DFT results

Q: What does LAK on r2SCAN geometries give for an In atom (bonded to 6 O; 3.37 Å from the defect) at an O vacancy (charge 0; the missing O was bonded to 2 In and 1 Ga; nearest metals Ga at 1.6 Å, In at 2.0 Å, In at 2.6 Å, In at 3.1 Å and In at 3.4 Å) in a-In-Ga-O (cation ratio In:Ga = 2:1) (remark: such values missed their lab check, which had only other elements; a learned potential made the glass)?
A: The ¹¹⁵In C_Q is -181 MHz.

Task: estimate the r2SCAN result for the As-Sb pair ($\mathrm{As_{Si}}$–$\mathrm{Sb_{Si}}$) in silicon (Si) (net magnetization 1 μB (q = +1), 0 μB (q = 0)) (remark: it has rearranged away from the named sites; the pair isn't bound at some charges; one vibration describes it poorly; such barriers missed their lab check, and real ones can be far lower).
Answer: hole capture barrier E$_b$ (classical, CCD, initial charge state q = 0) 0.00 eV

Q: What does rev-vdW-DF2//r2SCAN+rVV10 give for the reaction Zr(OCH3)2* + F* + Si(CH3)3(OCH3)(g) → Zr(OCH3)3* + SiF(CH3)3(g) at a top Zr atom (originally bonded to 6 F) on β-phase ZrF$_4$($\bar{1}$11) (1.80 nm² surface cell) (remark: not checked against measurements; a state may be metastable)?
A: The ΔE of ligand uptake is -0.11 eV.

Q: What does HSE06 give for a Cu substitutional on Zr ($\mathrm{Cu_{Zr}}$) in monoclinic zirconia (No. 14) (net magnetization 1 μB (q = 0), 0 μB (q = -1)) (remark: the spin is unsure)?
A: The trap level E$_t$ − E$_v$ (0/−) is 1.08 eV and the trap depth E$_c$ − E$_t$ (0/−) is 4.21 eV.

Q: What does r2SCAN+rVV10 give for the removal of one surface atom as Ir(g) on O-covered Ir(100) at a coverage of 27.2 O atoms/nm², starting from the clean surface (1.18 nm² surface cell) (remark: not checked against measurements; a rebuilt layer, which a real surface needn't reach; an upper bound)?
A: The E$_{removal}$ (easiest site found, any ligands from the surface) is 7.74 eV.

Q: What does rev-vdW-DF2 give for gaseous Fe(C4H6O2)(CO)4 (C4H6O2 has SMILES C=CC(=O)OC) (from the crystal with space group P21/c, Z = 4 per primitive cell)?
A: The total dipole moment is 1.91 D and the average Fe–C bond length is 1.897 Å.

Q: What does r2SCAN+rVV10 give for Ba in place of Al at the 180° domain wall on (11-20) in wurtzite AlN (the armchair inversion boundary, charge -1, one defect per 107 Å² of wall, wall moving held flat) (remark: not checked against measurements)?
A: The pristine-wall migration barrier for the same area of wall is 2.042 eV.

Q: What does r2SCAN-D4/SMD//B3LYP-D4 give for the aqueous oxidation of the Si-As bond of SiH2(OH)-AsH2 (a cluster model of arsenic-doped silicon) by H2O2 with HCl (3 further explicit waters, etchant at 1 mol/L, its parts already together, multistep oxidation) (remark: this method missed its lab check; the change with temperature is unreliable)?
A: The log10 of the Eyring rate constant per bond (s⁻¹) at 80 °C and 1 M preassociated etchant is 3.7.

Q: What does HSE06 give for Ge on Ga's site next to Zn on Ga's site in β-Ga2O3 (C2/m) (in its lowest form at each charge) (remark: not checked against measurements)?
A: The minimum principal component of the elastic dipole tensor for q = 0 (positive = expansive) is 1.6 eV, the intermediate eigenvalue of the elastic dipole tensor in charge state 0 (positive for lattice expansion) is 1.8 eV and the largest eigenvalue of the defect force-dipole tensor at charge 0 (positive when the defect expands the lattice) is 1.9 eV.

Q: What does r2SCAN+rVV10 give for the reaction O-Ni(EtCp)* + H2O → O-Ni(OH)* + EtCpH (co-reactant's ligand exchange; following O-H* + Ni(EtCp)2 → O-Ni(EtCp)* + EtCpH; the grafted Ni is bonded to one O and one OH of the surface) on α-cristobalite SiO$_2$(101) terminated by 4.9 non-geminal single silanol groups per nm² (1.63 nm² surface cell) (remark: not checked against measurements)?
A: The adsorption energy before reaction (negative if bound) is -0.85 eV, the overall reaction energy, from separated reactants to separated products is 0.90 eV, the ΔE$_{rxn}$ from the separated reactants to the adsorbed products, prior to desorption is -0.03 eV and the desorption energy E$_{des}$ (gaseous product) is 0.93 eV.

Q: What does LAK on r2SCAN geometries give for an H atom (neighbours Ga at 1.54 Å (which has 3 O), Ga at 2.08 Å (4 O); nearest O at 2.28 and 2.47 Å) at an O vacancy with one H 3.7 Å away (charge 0; as H on metal; the missing O was bonded to 3 Ga; the metals nearest to the vacant site are Ga at 1.7 Å, In at 2.2 Å, In at 2.3 Å, In at 3.0 Å and Ga at 3.4 Å) in amorphous In-Ga oxide (In:Ga = 1:2) (remark: not checked against measurements; a learned potential made the glass; this form is never the stable one in HSE06)?
A: The isotropic part of the ¹H hyperfine tensor is 9.8 MHz, the ¹H hyperfine coupling tensor principal component (smallest in magnitude) is 8.2 MHz, the second-strongest principal hyperfine coupling to the hydrogen-1 nucleus is 9.0 MHz and the largest-magnitude principal value of the ¹H hyperfine tensor is 12.2 MHz.

Q: What does rev-vdW-DF2 give for the reaction HCOOH* → COOH* + H* on Ru(0001) precovered with 5.9 CO per nm² (1.02 nm² cell) (remark: this method missed its lab check on clean surfaces' barriers; the barrier may be too high, as the path starts above the reactants' lowest state)?
A: The reaction barrier measured from the adsorbed reactant is 0.55 eV, the E$_{TS}$ − E(separately adsorbed products) is 1.20 eV and the transition-state energy relative to that on the clean surface, both referenced to the gas phase is 0.12 eV.